Crystal & Case & Functional & Remark & Bader charge of the attacked Sn [e] & Bader charge of the leaving O [e] & Bader charge of the molecule's O [e] & Bader charge of the transferred H [e] \\
\hline
a-SnO$_{2}$ & reaction Sn-O + CH3OH → Sn-OCH3 + H-O of one molecule with one Sn-O bond, at one 1.93 Å bond picked for a low transition state, with the attacked Sn bonded to 5 O, and the leaving O to 2 Sn at an angle of 141° to the bond, in the product & r²SCAN+rVV10 & a learned potential made the glass; other bonds change too; the attacked bond doesn't fully break & 2.56 & -1.31 & -1.21 & 0.65 \\